Simulation summary

MS2 run on NbIrCo2 [P4/mmm] finished: density of states within about 0.2 eV of the Fermi energy = 0.518 states/eV per atom, mean carrier speed at the Fermi energy = 3.836 10⁵ m/s
rev-vdW-DF2 run on FeB-type TiSi [Pnma] finished: density of states within about 0.2 eV of the Fermi energy = 0.315 states/eV per atom
DFT (PBE) run on TaSe2, sheet finished: density of states within about 0.2 eV of the Fermi energy = 0.595 states/eV per atom, in-plane ⟨Y2D⟩ = 76.70 N/m
PBE+D3(BJ) run on Mo1 Nb1 Se2 Te2 [P-6m2] finished: density of states within about 0.2 eV of the Fermi energy = 0.813 states/eV per atom
DFT (PBEsol) run on Bi1 Ge1 In1 Se4 [I-4m2] finished: density of states within about 0.2 eV of the Fermi energy = 0.212 states/eV per atom
DFT (PBEsol) run on manganese tetraphosphide [I4/mmm], initially I4/mmm (remark: not the ground state) finished: density of states within about 0.2 eV of the Fermi energy = 0.506 states/eV per atom, spin polarization near EF = -10.75 %, maximum spin magnetic moment on a single atom = 1.648 μB
DFT (PBE) run on D022 tantalum trialuminide finished: density of states within about 0.2 eV of the Fermi energy = 0.166 states/eV per atom, mean carrier speed at the Fermi energy = 3.449 10⁵ m/s, direction-averaged ωp = 1.978 eV, ħω_p,ab = 1.918 eV, unscreened plasma frequency along c = 2.092 eV, directionally averaged resistivity–mean free path product = 47.78 10⁻¹⁶ Ω m²
r2SCAN meta-GGA run on Zr4C3N [Pm-3m] finished: density of states within about 0.2 eV of the Fermi energy = 0.186 states/eV per atom